ThRhSb (F-43m): calculated and measured properties

### Lattice constant a
| source | value | notes |
|---|---|---|
| lab | 6.663 Å | MgAgAs type |
| r²SCAN | 6.704 Å | calculated |